Calculated properties

| crystal | symmetry | case | theory | remark | isotropic ²⁹Si hyperfine coupling a [MHz] | axial ²⁹Si hyperfine coupling b (A∥ = a + 2b) [MHz] |
|---|---|---|---|---|---|---|
| diamond cubic Si | Fd-3m | Ir on Si's site, charge 0, spin 1/2, about C3v symmetry, nucleus: Si with 4 Si at 2.35 to 2.36 Å, 3.95 Å from the atom with the most spin, mean of 3 alike | PBEsol on HSE06 geometries | the isotropic part lacks core polarization | -33.1 | -4.10 |
| β-silicon nitride | P63/m | Si_N–v_N center, charge -1, spin 1/2, on the N site with 3 Si at a mean 1.74 Å and the N site with 3 Si at a mean 1.74 Å, about C1 symmetry, nucleus: Si with 2 N at 1.77 Å and 2 Si at 2.17 to 2.48 Å, 3.1 Å from the atom with the most spin | PBEsol on HSE06 geometries | this charge is never the stable one; the isotropic part lacks core polarization | -161 | -4.43 |
| 4H-silicon carbide | P63mc | B_C–N_C center, 4H polytype, charge +1, spin 1/2, on the hexagonal site of C and the quasi-cubic site of C, about C1 symmetry, nucleus: Si with 3 C at 1.89 to 1.90 Å and 1 B at 1.92 Å, 1.92 Å from the atom with the most spin | r2SCAN on HSE06 geometries | the isotropic part lacks core polarization | 20.1 | 0.32 |
| α-quartz silica | - | As_Si–N_O center, charge -1, spin 1/2, about C1 symmetry, nucleus: Si with 4 O at 1.60 to 1.63 Å, 3.08 Å from the atom with the most spin | HSE06 | this charge is never the stable one; the isotropic part lacks core polarization | 11.4 | -0.85 |